{"formula": "Al5Sb3Te3", "sg": "No. 25", "case": "(0 1 0)-oriented surface, slab: large", "xc": "the study of adsorption in HSE06 (starting from r2SCAN+rVV10's structures)", "remark": "at this coverage", "hydrogen adsorption energy calculated with the HSE06 hybrid functional [eV]": -0.53}
{"formula": "Zn3TeS2", "sg": "No. 36", "xc": "DFT-r2SCAN", "average volume per atom [Å³/atom]": 22.3}
{"formula": "Sc3Zr2Sb3", "sg": "No. 193", "case": "ion: Zr, by: vacancy, directions: 1", "xc": "r2SCAN+rVV10 (on a learned potential's structures, which DFT didn't relax again where its forces were small, with any size correction from that potential's own relaxations)", "Zr vacancy migration barrier along the lowest-energy path [eV]": 2.15}
{"formula": "Y16Ru15SbO48", "sg": "P-1", "xc": "DFT-r2SCAN", "formation energy from the elements [eV/atom]": -2.44}
{"formula": "YCu4P2", "sg": "No. 136", "xc": "DFT-r2SCAN", "rigidity modulus [GPa]": 61, "elastic modulus [GPa]": 159}
{"formula": "La8Pt17Sb14", "sg": "No. 108", "xc": "DFT-r2SCAN", "average volume per atom [Å³/atom]": 22.4}
{"formula": "Rh3SnB", "sg": "No. 140", "case": "(1 0 0)-oriented surface", "xc": "DFT-r2SCAN", "work function Φ [eV]": 4.29}
{"formula": "Er2InTe", "sg": "R-3m", "case": "(10-17) surface", "xc": "DFT-r2SCAN", "work function Φ [eV]": 3.95}